DFT results

Compound	Case	Method	Remark	log10 A (s⁻¹), reaction from the adsorbed state, 250 °C	log10 of the rate constant from the adsorbed state in s⁻¹ at 250 °C
a-SiO₂ (4.1 OH/nm²)	reaction O-H* + Ru(cymene)(chd) → O-Ru(chd)(cymene·H)* (Ru(cymene)(chd) = (1,3-cyclohexadiene)(p-cymene)ruthenium) at a full inhibitor layer of acetic acid (bound by AcOH + OH* → C2H3O2* + H2O; 3.4 per nm²), less one molecule per cell,, 1.45 nm² surface unit cell, gas-phase pressure of 10 Pa	transition-state theory on r2SCAN+rVV10	not checked against measurements; an unconfirmed saddle; one patch of a glass that a learned potential made; the slab has a lower form; with estimated vibrations	12.2	-6.1